La5ThIn2 in P4/mmm was studied in PBEsol with the coupling to phonons, where its γ equals 66.69 mJ/(mol K²).